Computed values

Co (0001), bare, reaction Hacac → acac* + H* (by O-H scission; Hacac = acetylacetone (enol)), A = 0.84 nm² per cell by r2SCAN+rVV10 → Bader atomic charge of the Co atom taking part in the reaction, at the transition state 0.17 e, Bader atomic charge of the O atom taking part in the reaction, at the transition state -1.08 e, Bader atomic charge of the H atom taking part in the reaction, at the transition state 0.10 e